{"formula": "PF3-precovered (1.7 nm⁻²), Si-terminated NiSi2(111) with adsorbed SiH4", "case": "surface cell area 1.15 nm²", "xc": "rev-vdW-DF2", "net Bader charge of the adsorbate [e]": -0.02, "Δφ on adsorption [eV]": 0.02, "ω_max of the adsorbate (harmonic) [1/cm]": 2176}
{"formula": "rock salt AlN with Li on 12.5% of the cation sites and V on 12.5% of the cation sites", "case": "stress-free, one quasi-random Al36Li6V6N48 cell", "xc": "r²SCAN+rVV10", "effective coordination number of nitrogen": 5.6, "mean bond distance of N to its bonded neighbours [Å]": 2.012}
{"formula": "anatase TiO2", "sg": "I41/amd", "case": "Co on Ti's site, charge -2, spin 3/2, about C2 symmetry, nucleus: O with 2 Ti at 1.83 to 1.91 Å and 1 Co at 2.03 Å, 2.03 Å from the atom with the most spin, mean of 2 alike", "xc": "HSE06", "¹⁷O A-tensor eigenvalue of smallest magnitude [MHz]": -13.5, "¹⁷O HFC principal value Aii (second largest in magnitude) [MHz]": -13.7, "¹⁷O principal hyperfine coupling constant (largest in magnitude) [MHz]": -19.0, "A_iso^core(¹⁷O) [MHz]": 0.86}
{"formula": "interstitial-type O defect near the boundary of non-crystalline HfO2 on non-crystalline In3GaZn2O8", "case": "4.3 Å into the amorphous In3GaZn2O8 from interface 2, bonded to 2 In + 2 Zn at charge +2, bonded to 3 In + 1 Zn at charge -2, Fermi level at the VBM of amorphous In3GaZn2O8, against O2 molecules", "xc": "r2SCAN", "remark": "one site in one model; not checked against measurements", "formation energy (q = 0) [eV]": 1.00}
{"formula": "hafnium zirconium oxide HfZrO4", "sg": "Pc, #7", "case": "yttrium–hydrogen defect pair (Y_Hf–H_i), polar orthorhombic phase, Hf and Zr in alternate (001) planes, charge -2, atom: Hf with 7 O at 2.08 to 2.37 Å and 1 H at 2.09 Å, 2.1 Å from the defect", "xc": "PBEsol ΔSCF on r²SCAN geometries", "remark": "such values missed their lab check, which had only other elements; the frozen core may make Hf's shifts 10 to 20% too large", "change in hafnium 4f binding energy from its perfect-crystal value [eV]": -0.32}
{"formula": "diffusion of Ti along the fcc Ir Σ5 (210)[001] symmetric tilt GB", "xc": "RPBE", "remark": "the same calculation in r2SCAN missed its lab check", "Arrhenius activation energy for diffusion along [001], including any point-defect formation term [eV]": 2.72, "Arrhenius activation energy for diffusion along [1-20], including any point-defect formation term [eV]": 2.88, "activation energy difference relative to bulk diffusion, along the easiest direction [eV]": -1.43, "activation energy of the triple product sδD_gb minus that of bulk diffusion (easiest direction) [eV]": -1.54}
{"formula": "β-Ga2O3", "case": "calcium–zirconium defect pair (Ca_Ga–Zr_Ga), charge +1, spin 1/2, on the Ga site with 6 O at a mean 2.00 Å and the Ga site with 6 O at a mean 2.00 Å, about C1 symmetry, nucleus: O with 2 Ga at 1.91 to 2.07 Å and 1 Ca at 2.29 Å, with the most spin", "xc": "HSE06", "¹⁷O A-tensor eigenvalue of smallest magnitude [MHz]": 68.7, "¹⁷O HFC principal value Aii (second largest in magnitude) [MHz]": 71.9, "¹⁷O principal hyperfine coupling constant (largest in magnitude) [MHz]": -306, "A_iso^core(¹⁷O) [MHz]": 106}
{"formula": "silicon vacancy near the interface between SiO2 and Si0.5Ge0.5(001) strained to the Si lattice", "case": "7.9 Å into Si0.5Ge0.5 from interface no. 1, site having 2 Ge and 2 Si atoms as bonding partners", "xc": "HSE06", "remark": "one site in one model; the defect moves or rebonds away from this site", "total spin magnetization in charge state -3 [μB]": 1, "smallest Si-Si interatomic distance across the vacant site (charge state -3) [Å]": 2.43, "largest local magnetic moment by Hirshfeld analysis, on Si, charge state -3 [μB]": 0.15}